DFT results

When an Ir-on-Ru substitution in Ru₂Sc₃Mg [P4/mmm] (1/8 substitution) is calculated with PBEsol, the density of states within about 0.4 eV of the Fermi energy is 0.526 states/eV per atom. We ran MS0 on a Si-on-Al substitution in Al₄Ag [C2/m] (1/24 substitution) and found that its density of states within about 0.4 eV of the Fermi energy is 0.359 states/eV per atom. We ran mTASK on a vanadium-on-Mn substitution in Al₅Mn₂ [R-3m] (1/8 substitution) and found that its density of states within about 0.4 eV of the Fermi energy is 0.514 states/eV per atom, its electron spin polarization in an energy window around EF is -45.63 % and its maximum spin magnetic moment on a single atom is 3.128 μ_B. When GaIr₂ [P2/m] is calculated with r2SCAN, the density of states within about 0.4 eV of the Fermi energy is 0.521 states/eV per atom. We ran PBEsol on a Ta-on-Nb substitution (site 3 of 3) in PtRu₆Nb₅ [C2/m] (1/10 substitution) and found that its density of states within about 0.4 eV of the Fermi energy is 0.745 states/eV per atom. When MgPt2Zn2Ga2 [R-3m] is calculated with r2SCAN, the density of states within about 0.4 eV of the Fermi energy is 0.250 states/eV per atom. When LaZrTe3 [C2/m] is calculated with HSEsol, the density of states within about 0.4 eV of the Fermi energy is 0.439 states/eV per atom. When a Ti-on-W substitution in WTa₂N₃ [P3] (1/6 substitution) is calculated with PBEsol, the density of states within about 0.4 eV of the Fermi energy is 0.327 states/eV per atom. When a neutral vacant Cu site in CuNiBa₂ [R3m] (28 atoms/cell) is calculated with HSE06, the density of states within about 0.4 eV of the Fermi energy is 0.628 states/eV per atom. We ran r2SCAN+SOC on a Se-on-S substitution (site 4 of 5) in Mo₂Sn₂S₇Te [Cm] (1/28 substitution) and found that its density of states within about 0.4 eV of the Fermi energy is 0.383 states/eV per atom. We ran LDA on a Pb-on-Sn substitution (site 1 of 2) in HgSn₄Cd₃Te₈ [C2/m] (1/8 substitution) and found that its density of states within about 0.4 eV of the Fermi energy is 0.318 states/eV per atom. When Zn substituting for Cu in Y2AuCuSi2 [P-6m2] (1 in 4) is calculated with r2SCAN+rVV10, the density of states within about 0.4 eV of the Fermi energy is 0.447 states/eV per atom.